Calculated properties

Formula & Symmetry & System & Functional & Remark & Result \\
\hline
the aqueous cleavage of the Al-N bond of Al(OH)2(H2O)-NH2 (a cluster model of AlN) by HBr & - & 3 further explicit waters, etchant at 1 mol/L, its parts already together, a path on which the metal first binds the new group & ωB97M-V/SMD//B3LYP-D4 & this method missed its lab check; the metal has fewer neighbors than in many solids, so may react far more easily than its film; the metal may hold too few waters; ωB97M-V's barriers on metals are below measured ones & gas-phase ΔE$_{el}$ part of the activation Gibbs energy at 25 °C 47.3 kJ mol⁻¹; implicit solvation term in ΔG‡ (25 °C) 26.5 kJ mol⁻¹; zero-point vibrational energy (ZPVE) contribution to the Gibbs energy of activation at 25 °C -12.3 kJ mol⁻¹; thermal enthalpy correction to ΔG‡ (excluding ZPE) at 25 °C 4.7 kJ mol⁻¹; activation entropy term −TΔS‡ at 25 °C -10.3 kJ mol⁻¹ \\
perovskite CaTiO$_3$/CaZrO$_3$ (111) superlattice & - & 2 and 2 cation planes in turn, stress-free, space group Pc, pseudocubic axes a ≤ b ≤ c & DFT-PBEsol & not checked against measurements & average a-axis polar displacement of titanium atoms 0.015 Å; mean polar displacement Δ_Ti along b 0.006 Å; mean Ti polar displacement along the c axis 0.006 Å; ionic contribution to the polarization based on formal charges 0.6 μC cm⁻² \\
diamond (carbon) & - & substitutional platinum atom, charge -2, spin 1, about C3v symmetry, nucleus: C with 4 C at 1.52 to 1.55 Å, 3.94 Å from the atom with the most spin, mean of 6 alike & DFT-HSE06 & the ground state is unsure & smallest-magnitude principal value of the ¹³C hyperfine tensor 20.7 MHz; intermediate-magnitude principal value of the ¹³C hyperfine tensor 20.8 MHz; principal ¹³C hyperfine coupling constant of largest magnitude 25.4 MHz; core spin-polarisation contribution to the ¹³C Fermi contact term -1.15 MHz \\
gaseous TaCl3(OEt) & - & name: trichloro(ethoxo)tantalum & binary-encounter-Bethe (BEB) theory on G0W0 levels//ωB97X-D3(BJ) & not checked against measurements & total ionisation cross section σ$_{ion}$ for 8 eV electrons 0.108 Å²; total ionisation cross section σ$_{ion}$ for 10 eV electrons 0.357 Å²; total ionisation cross section σ$_{ion}$ for 12 eV electrons 0.711 Å²; total ionisation cross section σ$_{ion}$ for 15 eV electrons 3.31 Å²; total ionisation cross section σ$_{ion}$ for 20 eV electrons 8.54 Å²; total ionisation cross section σ$_{ion}$ for 30 eV electrons 15.6 Å² \\
uncovered (110) face of molybdenum & - & band of the antisymmetric C-H stretch of CH3 bonded to C (the 3rd highest in wavenumber of 3 such; one mode per cell) at the reacting site after the step ZnEt2 → ZnEt* + Et*, 1.1 nm² cell & DFT-PBEsol & not checked against measurements; the product may have lower forms & I$_{IR}$ per cell (E ⊥ surface) 8.5 km/mol \\
HfSiO4 & I41/amd & Ta migration by the interstitial mechanism, path: the lowest for long-range travel along one line, charge +2 & DFT-PBEsol & a rival form or path lies close; the supercell may bias an open shell's anisotropy; not checked against measurements & slope of migration energy vs. tensile biaxial strain in the (001) plane -115 meV/%; min. dE_m/dε over orientations (uniaxial stress ∥ [100], tensile ε > 0) -57 meV/%; maximum strain derivative of the migration barrier over orientations, uniaxial stress along [100] (tensile strain positive) -52 meV/% \\
AlN (aluminum nitride) & - & substitutional hafnium on the aluminum site neighboring substitutional germanium on the aluminum site, charge -1, spin 1/2, about Cs symmetry, nucleus: Al with 4 N at 1.87 to 1.90 Å, 3.01 Å from the atom with the most spin, mean of 2 alike & r2SCAN on HSE06 geometries & the isotropic part lacks core polarization & a$_{iso}$(²⁷Al) 4.30 MHz; ²⁷Al dipolar hyperfine coupling b (A$_∥$ = a$_{iso}$ + 2b) 1.10 MHz \\
a-In$_2$O$_3$ & - & O atom (neighbours In at 2.10 Å (which has 4 O), In at 2.17 Å (5 O), In at 2.24 Å (6 O), In at 2.41 Å (5 O); 2.57 Å from the defect) at an O vacancy (charge +2; the missing O was bonded to 3 In; nearest metals In at 2.2 Å, In at 2.4 Å, In at 2.6 Å, In at 3.0 Å and In at 3.4 Å), 1 eV broadening, energy scale calibrated to ZnO's measured peak & LAK with a full core hole on r2SCAN geometries & not checked against measurements; a learned potential made the glass & absorption cross-section at the only O K-edge peak 1.22 Mb \\
hydroxylated (0001) surface of α-Al$_2$O$_3$ with a bridging OH density of 15.3 nm⁻² & - & Al atom (bonded to 3 O, and to O of the surface) of intact adsorbed Al(OMe)3, coverage 0.73 per nm² & r2SCAN ΔSCF on r2SCAN+rVV10 geometries & its lab check passed, but had no case like this; its calibration, in a metal, may not carry over & BE(Al 2p3/2) relative to E$_{vac}$ of the surface prior to adsorption (single-line experimental calibration) 78.34 eV \\
β-Si3N4(0001) with 6.0 OH and 6.0 NH per nm² & - & Ta atom (bonded to 5 Cl, and to O of the surface) of intact adsorbed TaCl5, coverage 0.67 per nm² & r2SCAN ΔSCF on r2SCAN+rVV10 geometries & not checked against measurements; the surface is metastable, as it has a lower form; a bond of the surface opens; less sure, as electrons probably drifted into a level that the hole pulls down; less sure for a transition metal in a compound & ΔE$_B$(Ta 4f7/2) relative to Ta bound to 5 Cl in TaCl$_5$(g) -1.56 eV; Ta 4f7/2 final-state shift (screening part only) vs. Ta bonded to 5 Cl in TaCl$_5$(g) -1.09 eV \\
rutile magnesium fluoride & P4$_2$/mnm & gold interstitial defect, with the pure elements as reservoirs & DFT-HSE06 & a lower state may be missing; not checked against measurements & formation energy ΔE$_f$ with the Fermi level at the center of the bandgap 6.14 eV; favored charge state for the Fermi level at the gap center 1 e; energy of formation for net charge +1 with the electron chemical potential at the VBM 1.41 eV; energy of formation for net charge -1 with the electron chemical potential at the VBM 13.33 eV \\
α-cristobalite SiO$_2$(101) surface with 4.9 single silanols/nm² & - & etch step (*CH2)SiF(CH3)2 + HF(g) + H2O(g) → *CH3 + H2O(g) + SiF2(CH3)2(g) (HF breaking the last Si-C back bond, with H2O as the proton's relay), 1.63 nm² cell & RPBE//r2SCAN+rVV10 & not checked against measurements & E(slab with both reactants co-adsorbed) − E(slab) − ΣE(isolated molecules) -0.79 eV; energy of reaction for infinitely separated reactants and products -1.53 eV; reaction energy ΔE at the most favourable site found (isolated reactants to isolated products) -1.57 eV; E(adsorbed products) − E(separated reactants) -1.63 eV; product desorption energy (total for both gas molecules) 0.10 eV \\
amorphous In-Ga-Zn oxide (In:Ga:Zn = 3:1:1) & - & O atom (neighbours Ga at 1.82 Å (which has 4 O), Zn at 2.04 Å (4 O), In at 2.20 Å (6 O), In at 2.64 Å (5 O); 2.39 Å from the defect) at interstitial H (charge -1; as H on metal; nearest metals Zn at 1.9 Å, In at 1.9 Å, In at 2.1 Å, In at 3.1 Å and In at 3.2 Å) & LAK ΔSCF on r2SCAN geometries & not checked against measurements; a learned potential made the glass; usually not the lowest form at this charge; includes a lasting rearrangement of the glass; without the cell's charged background, about 0.2 eV higher per unit of positive charge & O 1s core-level binding energy shift relative to the O average in the defect-free film -0.47 eV \\
β-Ga2O3 & C2/m & Au on Ga's site, octahedral Ga site, neutral, 1e20 defects/cm³, averaged over directions & PBEsol (partly with r2SCAN force constants) + T-matrix and Boltzmann transport & the same calculation in r2SCAN missed its lab check & lattice thermal conductivity at 300 K with defect scattering from the mass difference only 14.1 W m⁻¹ K⁻¹; lattice thermal conductivity at 300 K with defect scattering from force-constant changes only 15.3 W m⁻¹ K⁻¹ \\
amorphous Ga-Zn-O with Ga:Zn = 1:5 & - & Ga atom (with a share of the trapped electrons; neighbours O at 1.89, 1.92 and 1.94 Å; nearest metal Zn at 2.46 Å; 1.58 Å from the defect) at an O vacancy holding one H (charge -1; as H on metal; the missing O was bonded to 1 Ga and 3 Zn; nearest metals Ga at 1.6 Å, Zn at 1.7 Å, Zn at 2.1 Å, Zn at 2.2 Å and Zn at 3.0 Å) & HSE06 ΔSCF on r2SCAN geometries & not checked against measurements; a learned potential made the glass; it may ionize in a larger cell; metals trap two of the electrons, and in HSE06 such forms are almost never as stable as charge +1; without the cell's charged background, about 0.2 eV higher per unit of positive charge & Ga 2p core-level binding energy shift relative to the Ga average in the defect-free film -0.88 eV \\
the reaction HCOOH* → COOH* + H* on Ru(10-15) precovered with 5.9 C2H5 per nm² & - & 1.35 nm² cell & harmonic transition-state theory on optB88-vdW//rev-vdW-DF2 & the same calculation in rev-vdW-DF2 missed its lab check on clean surfaces' barriers; the layer has a lower arrangement that the search missed; the search may have missed a lower arrangement of the layer; any barrier to entering the layer is left out & log10 of the reactive sticking probability at 300 °C, assuming no blocking by the layer -6.7 \\
O vacancy near the interface of amorphous Al$_2$O$_3$ on monolayer WSe$_2$ & - & 2.1 Å into the amorphous Al2O3 from interface 2, at a site bonded to 3 Al, Fermi level at the VBM of monolayer WSe2, against O2 molecules & r2SCAN+rVV10 & one site in one model; not converged with the cell's size; a lower structure may be missing; not checked against measurements & defect formation energy in charge state +2 7.51 eV \\
gas-phase dissociation SiMe3(OtBu) → SiMe3 + OtBu & - & - & CCSD(T)//ωB97X-D3(BJ) & not checked against measurements & dissociation energy at 0 K 5.15 eV \\
diamond cubic Si & Fd-3m & Se on Si's site next to interstitial Ni, charge 0, atom: Si with 3 Si at 2.33 to 2.35 Å and 1 Se at 2.48 Å, 2.5 Å from the defect & HSE06 ΔSCF on r2SCAN geometries & such values missed their lab check; one k-point can split like atoms by about 0.3 eV; the frozen core may make Si's shifts 10 to 20% too large & Si 2p core-level shift relative to the perfect crystal 0.26 eV \\
ZrSi$_2$ (zirconium disilicide) & Cmcm & migration of the chlorine interstitial, at rest Cl takes a site of Si and pushes that atom out, at the highest saddle for diffusion along [100], Cl next to 2 Zr and 8 Si, host Si displaced off the lattice sites & DFT-r2SCAN & - & closest Cl-Zr contact 2.56 Å; closest Cl-Si contact 2.62 Å; off-centre distance of chlorine from the closest ideal silicon site (vacated) 1.14 Å \\
V_As near the Al$_2$O$_3$/As-terminated GaAs(001) interface & - & 3.6 Å into the GaAs from interface 1, the upper As-terminated (001) face of GaAs against Al2O3, at a site bonded to 4 Ga & HISS & one site in one model; the defect moves or rebonds away from this site; not converged with the cell's size; the same calculation in HSE06 missed its lab check & defect effective U parameter centered on charge state -1 0.65 eV; defect effective U parameter centered on charge state -2 0.04 eV \\
WC (tungsten carbide) & P$\bar{6}$m2 & vacancy-mediated migration of rhodium, on C's site, paired with a vacancy of C & DFT-r2SCAN & this method missed its lab check; an upper bound & diffusion activation energy at constant vacancy concentration 2.77 eV \\
formation of SiCl$_3$ and OH from SiHCl$_3$ and a free O atom via gas-phase abstraction & - & - & transition-state theory with Eckart tunneling on r2SCAN-D4//ωB97X-D3(BJ) & - & base-10 logarithm of the limiting high-pressure rate constant k$_∞$ in cm³ molecule⁻¹ s⁻¹ at 400 °C -9.9 \\
InGaZnO4 & P2/m & Mn on Ga's site, Ga and Zn ordered in rows, charge -1, spin 5/2, about Cs symmetry, nucleus: In with 6 O at 2.15 to 2.22 Å, 3.63 Å from the atom with the most spin, mean of 2 alike & r2SCAN on HSE06 geometries & the isotropic part lacks core polarization & isotropic hyperfine coupling constant a$_{iso}$ for ¹¹⁵In 15.1 MHz; ¹¹⁵In anisotropic HF coupling A$_{aniso}$ (A∥ = A$_{iso}$ + 2A_aniso) 0.47 MHz \\